r2SCAN+D3(BJ) predicts that GaBP2 [No. 156] (uniaxial strain ∥ [1-100]: +2%) has a calculated smallest direct gap of 1.097 eV. r2SCAN+D4 predicts that Bi3O4Cl [No. 123] has a static permittivity of 35.6.